dried amorphous SiO2, with strained, exposed Si and 1.4 free OH per nm², B atom (bonded to 3 F, and to O of the surface) of intact adsorbed BF3, coverage 0.69 per nm² by PBEsol ΔSCF on r²SCAN+rVV10 geometries (remark: not checked against measurements; one small patch, and a learned potential made the glass; the surface is metastable, as it has a lower form; at best metastable, as a reacted form is lower) → B 1s binding energy shift relative to B bonded to 3 F in gas-phase BF$_3$ -3.23 eV
pristine (0001) facet of β-phase Si$_3$N$_4$, B atom (bonded to 3 Cl, and to N of the surface) of intact adsorbed BCl3, adsorbed at an areal density of 0.67/nm² by r²SCAN ΔSCF on r²SCAN+rVV10 geometries (remark: not checked against measurements; the surface is metastable, as it has a lower form; at best metastable, as a reacted form is lower; less sure, as electrons probably drifted into a level that the hole pulls down) → B 1s binding energy shift relative to B bonded to 3 Cl in gas-phase BCl$_3$ -0.34 eV, final-state component ΔE$_{final}$ of the B 1s shift from B bonded to 3 Cl in BCl$_3$ gas -1.68 eV